Computed values

According to SCAN, alpha-hexaboron monoxide (-3% [0001] uniaxial strain) has a calculated energy gap of 2.21 eV.
At the r2SCAN level, TiWZn6 (No. 123) (biaxially strained by +3% in the (001) plane) shows a calculated energy gap of 0.00 eV.
According to PBEsol, WGeSi (No. 8) (uniaxially strained by +1.6% along [001], zero transverse strain) has a calculated energy gap of 0.00 eV.
According to WC, Ti2PdNiSi4 (No. 6) (pressurized to 3 GPa) has a calculated energy gap of 0.00 eV.
According to PBE0@PBE, ordered WS1.25Se0.75 (No. 6) has a calculated energy gap of 1.92 eV.
At the BLYP level, V3B2 (P4/mbm) (+4.5% shear strain between [001] and [100]) shows a calculated energy gap of 0.00 eV. Experimentally, unstrained V3B2 (P4/mbm) has a band gap of 0 eV (metallic, no gap).
At the HSE06@PBE level, ordered Ge0.25Si0.75O2 (No. 71) (biaxially strained by -0.75% in the (001) plane) shows a calculated energy gap of 6.03 eV.
At the HSE06@PBE level, MgCdIn4S8 (F-43m) shows a calculated energy gap of 2.41 eV.